{"compound": "subsurface interstitial H under the ferromagnetic Ni(111) surface", "system": "the most weakly bound atom of an adsorbed layer of 10.5 H atoms/nm² (5 per cell), with the others left on the surface, most stable site 2.15 to 4.3 Å deep", "method": "rev-vdW-DF2", "perpendicular height of hydrogen measured from the outermost atoms of the clean surface [Å]": -2.99, "shortest H–Ni distance [Å]": 1.78, "shortest distance from this hydrogen atom to another hydrogen atom of the layer [Å]": 4.20, "QTAIM charge of H [e]": -0.17, "net change in the slab magnetic moment [μB]": -2.4}